CsPbFBr2 (P4/mmm) by SevenNet-l3i5 (machine-learned potential) → ΔEf -1.79 eV/atom
BiRuO3 (R3c, No. 161) by GGA-PBEsol (remark: without LO-TO splitting) → highest phonon wavenumber at q = 0 (without LO–TO splitting) 564 1/cm
ordered Mg0.2Cd0.8Se (I-4m2, No. 119), -1% uniaxial strain along [110] by GGA-PBEsol → V/N 27.8 Å^3/atom
Zn2SSe (P3m1), +1.6% biaxial strain in the (0001) plane, other dimensions held by DFT-LDA → mh* (harmonic average over directions) 0.322 mₑ
titanium dioxide (P4_2/nmc, No. 137) by r²SCAN → calculated Eg 2.83 eV [expt.: TiO2 (phase not stated): band gap = 3.2 eV (bulk)]
YCu4Al8 (I4/mmm, No. 139) by PET-OMat-S (machine-learned potential) → ΔEf -0.32 eV/atom
ordered Cd0.5Zn0.5S (R3m, No. 160) by PBE+D3(BJ) → calculated Eg 1.24 eV
Ag3VO4 (C2/c) by GGA-PBEsol → effective mass of electrons 1.31 mₑ
RbLaHf2S6 (P4/mmm, No. 123) by GGA-PBEsol → mh* (harmonic average over directions) 0.676 mₑ
Ti2Mo2CN (I-4m2, No. 119) by r²SCAN → a 4.239 angstrom, unit-cell edge length c 8.468 angstrom, density 6.845 g/cm³, mean NN distance 2.022 angstrom, shortest center-to-vertex distance in the Ti coordination polyhedron 2.047 angstrom, longest Ti bond length in the first coordination shell 2.121 angstrom
Sb2SeTe2, nanosheet, +3% biaxial strain in its plane by PW91 → calculated Eg 0.59 eV
Sn2Pb2CGe3 (R3m, No. 160) by PET-OMat-S (machine-learned potential) → arithmetic mean of the Voigt and Reuss shear moduli 21.27 GPa, modulus of elasticity (Hill average) 55.11 GPa, elastic tensor component C11 75.57 GPa, elastic tensor component C12 32.85 GPa, elastic tensor component C13 24.97 GPa, elastic tensor component C33 87.01 GPa
YAlSi2O7 (C2/m, No. 12), on the lattice of YScSi2O7 by GGA-PBE → mean NN distance 1.746 angstrom, average distance from the Al site to its 6 nearest neighbors 2.035 angstrom
MnCa4S5 (P-6m2) by GGA-PBEsol → magnetic moment 0.50 μB per atom
potassium tantalate (Pm-3m, No. 221), -3% biaxial strain in the (001) plane by GGA-PBEsol (remark: doubtful) → mh* (harmonic average over directions) 1.411 mₑ
MnFe2Pd3Ni6 (Pm, No. 6), +0.75% uniaxial strain along [001] by MACE-MPA-0 (machine-learned potential) → V/N 12.6 Å^3/atom